Calculations on In1 Rh2 Ta1 (No. 123) with DFT (r2SCAN) yield a K_0 of 196 GPa.
With r²SCAN shifted to the HSE06 gap, we obtain for Mo2 O9 Pr1 Sb1 (No. 15) (remark: 4f levels left out) a threshold energy for direct absorption of 1 per micrometer of 4.39 eV, a theoretical E_onset − E_g of 0.09 eV, a threshold energy for direct absorption of 10 per micrometer of 4.63 eV, a 589 nm absorption coefficient due to k-conserving transitions of 0.00 per μm and a limiting efficiency of a 0.5-micrometre-thick solar cell based on the direct absorption spectrum of 0.0 %.
With r²SCAN+U, we obtain for Ba2 Mn2 O5 (No. 55) a maximum integrated spin magnetization within an atomic sphere of 3.23 μB and a min E(other magnetic orders) − min E(altermagnetic orders) of -100 meV per magnetic atom.
Calculations on LaCuAuGa2 (Imm2) with DFT (r2SCAN) yield a free-carrier plasma energy without interband screening of 4.98 eV, a minimum unscreened ħω_p over polarizations of 4.65 eV, a lowest bulk plasmon energy of 12.72 eV, a Q_LSP (−ε′/ε″) at 633 nm of 0.51, an absorptance averaged over the solar spectrum in the opaque limit of 36 % and a T_lum (film thickness 10 nm) of 29 %.
Calculations on Sc2RhIr (P4/mmm) with DFT (r2SCAN) yield an ε_2 at 0.5 eV excluding the intraband (Drude) term of 97, an ε_2 at 0.75 eV excluding the intraband (Drude) term of 81, an ε_2 at 1 eV excluding the intraband (Drude) term of 47, an ε_2 at 1.25 eV excluding the intraband (Drude) term of 31, an ε_2 at 1.5 eV excluding the intraband (Drude) term of 21 and an ε_2 at 2 eV excluding the intraband (Drude) term of 10.
Calculations on Mg8 Sb1 (No. 139) with DFT (r2SCAN) yield a formation energy per atom of -0.05 eV atom⁻¹.
With hybrid DFT (HSE06), we obtain for Lu2MgWO6 (P1) a theoretical E_gap of 1.84 eV.
Calculations on Bi1 Cl8 K1 Pb2 (No. 10) with r²SCAN+rVV10 yield a mean Bader effective charge Q_B of K of 0.86 e, a mean Bader effective charge Q_B of Pb of 1.36 e, a mean Bader effective charge Q_B of Bi of 1.78 e and a mean Bader effective charge Q_B of Cl of -0.67 e.
With DFT (r2SCAN), we obtain for Ag3 Sn1 Sr2 (No. 26) a cell volume per atom of 26.6 Å3/atom.
Calculations on K3 O8 Pb1 Tl3 (No. 166) with DFT (r2SCAN) yield a number of electrons in occupied 6s states per Pb atom of 1.0, an occupied Pb 6s band center relative to the valence band maximum of -6.37 eV, a number of electrons in occupied 6p states per Pb atom of 0.9, an occupied Pb 6p band center relative to the valence band maximum of -2.71 eV, a number of electrons in occupied 2p states per O atom of 5.0 and an occupied O 2p band center relative to the valence band maximum of -1.49 eV.
With DFT (r2SCAN), we obtain for La1 Mg1 N1 O1 (No. 29) a nearest-neighbour bond length d(Mg–O) of 1.96 angstrom, a nearest-neighbour bond length d(Mg–N) of 2.13 angstrom and a nearest-neighbour bond length d(La–O) of 2.42 angstrom.
Calculations on Cu6ZnO8 (Fm-3m) with DFT (r2SCAN) yield a C11 of 209 GPa, a C12 of 124 GPa and a C44 of 31.4 GPa.
With DFT (r2SCAN), we obtain for Ti2Fe3Zn (P63/mmc) a formation energy per atom of -0.17 eV atom⁻¹.
Calculations on Br8 Sn1 Sr3 (No. 21) with r²SCAN+rVV10 yield an energy above hull (E_hull) of 80 meV per atom, an atomization energy per atom of 3.71 eV atom⁻¹, a crystal density of 3.61 g/cc and a ΔE_f with SOC of -1.940 eV atom⁻¹.
Calculations on Ag1 Cu1 Se3 Zr1 (No. 63) with DFT (r2SCAN) yield an energy above hull (E_hull) of 47 meV per atom, an atomization energy per atom of 4.16 eV atom⁻¹ and a crystal density of 6.61 g/cc.
With DFT (r2SCAN), we obtain for Ni3Zn (Cmmm) a Ni 3d partial density of states at the Fermi level per eV per Ni atom of 0.87 and a Zn 3d partial density of states at the Fermi level per eV per Zn atom of 0.012.
With DFT (r2SCAN), we obtain for C1 Zr2 (No. 166) (remark: metallic, and in good metals electrons carry most of the heat) an electronic thermal conductivity from the Wiedemann–Franz law at 300 K of 29 W/(m·K), a B/G of 1.88, a longitudinal speed of sound of 5.81 km s⁻¹, a transverse sound velocity of 3.24 km s⁻¹, a Debye velocity of 3.61 km s⁻¹, a T_D of 415 K and a minimal lattice thermal conductivity (k_min) of 1.0 W/(m·K).
With DFT (r2SCAN), we obtain for Ga1 La3 Ru3 (No. 63) a real part of the dielectric function at 633 nm of 1.8 and an imaginary part of the dielectric function at 633 nm of 27.
With DFT (r2SCAN), we obtain for Ir6 Pt1 Rh1 (No. 123) a total DOS at the Fermi energy calculated with SOC of 1.07 per eV per atom and an E_coh with spin-orbit coupling of 6.06 eV atom⁻¹.
Calculations on C13H9BrO (No. 2) with r²SCAN+rVV10 yield an energy above hull (E_hull) of 209 meV per atom, an atomization energy per atom of 5.28 eV atom⁻¹ and a crystal density of 1.73 g/cc.
Calculations on H1 I1 Te1 U1 (No. 160) with r²SCAN+rVV10 yield a zz component of the I electric-field-gradient tensor in its principal axis system of 3.93 ×10²¹ V/m², a η_Q(I) of 0.00, a magnitude of the I quadrupole coupling constant of 65.4 MHz and a highest zero-field quadrupole resonance frequency of the I nuclei of 19.6 MHz.
Calculations on Ag1 Ba3 O9 Ta2 (No. 12) with DFT (r2SCAN) yield a cell volume per atom of 14.5 Å3/atom.
Calculations on Cl1 Cu1 La1 O7 Ta2 (No. 123) with DFT (r2SCAN) yield a formation energy per atom of -2.78 eV atom⁻¹.
Calculations on Ba4 Pt2 Zn1 (No. 8) with DFT (r2SCAN) yield a formation energy per atom of -0.58 eV atom⁻¹.
With DFT (r2SCAN), we obtain for Ba1 Co1 Ge2 Rh1 (No. 119) a Fermi-level density of states of 0.26 per eV per atom.
With r²SCAN+rVV10, we obtain for Na4SeS (I41/amd) a mean Bader effective charge Q_B of Na of 0.83 e, a mean Bader effective charge Q_B of Se of -1.64 e and a mean Bader effective charge Q_B of S of -1.66 e.
Calculations on Ra3 Se2 Te1 (No. 164) with r²SCAN+rVV10 yield a cell volume per atom of 41.8 Å3/atom.
With DFT (r2SCAN), we obtain for Au3 Bi1 Sn4 Sr2 (No. 115) a free-carrier plasma energy without interband screening of 3.44 eV, a minimum unscreened ħω_p over polarizations of 1.81 eV, a lowest bulk plasmon energy of 11.65 eV, a Q_LSP (−ε′/ε″) at 633 nm of 0.08, an absorptance averaged over the solar spectrum in the opaque limit of 39 % and a T_lum (film thickness 10 nm) of 22 %.
Calculations on Rb2Pu3TiO12 (R-3m) with hybrid DFT (HSE06) yield a theoretical minimum vertical gap between the valence and conduction bands of 2.27 eV.
With r²SCAN+U shifted to the HSE06 gap, we obtain for Co2Fe3Ti(PO4)6 (R3) an ordinary refractive index at 589 nm of 1.56 and a RI at 589 nm (along c) of 1.58.
Calculations on Na2ThAs2 (P-3m1) with r²SCAN+rVV10 yield a nearest-neighbour bond length d(Na–As) of 2.89 angstrom and a nearest-neighbour bond length d(Th–As) of 3.02 angstrom.
With DFT (r2SCAN), we obtain for Fe1 Ir2 Ni1 (No. 119) a volume-specific absorption cross-section σ_abs/V of a small sphere in H₂O (400–700 nm) of 7.7 μm²/μm³ and a volume-specific absorption cross-section σ_abs/V of a small sphere in H₂O (700–1350 nm) of 2.8 μm²/μm³.